Compound  System  Theory  Remark  Core-level Al 2p3/2 binding energy (from the vacuum level of the adsorbate-free surface, calibrated to one measured line) [eV]
am-Al2O3 with a surface OH concentration of 7.2 per nm²  surface Al atom (bonded to 5 O, and to N of the adsorbate; 1.9 Å below the adsorbate-free surface's top heavy atom) beside intact adsorbed EtNH2, 0.90 nm⁻² coverage  HSE06 ΔSCF on r2SCAN+rVV10 geometries  one small patch, and a learned potential made the glass; the surface is metastable, as it has a lower form; its calibration, in a metal, may not carry over  79.68